laitakarite (Bi₄Se₃) (R3̄m, rhombohedral), ε_[0001] = -1.2%, uniaxial
functional: r²SCAN+D3(BJ)
unit cell dimension a: 4.281 angstrom
c-axis lattice parameter: 40.30 angstrom
ρ: 8.357 g/cm^3
average nearest-neighbor distance: 2.946 angstrom
shortest center-to-vertex distance in the Bi coordination polyhedron: 2.885 angstrom
first-shell Bi bond distance (max.): 3.082 angstrom
experimental value: unstrained Bi4Se3 (hexagonal axes, R-3m): a = 4.27, c = 40 Å (single crystal, X-ray diffraction)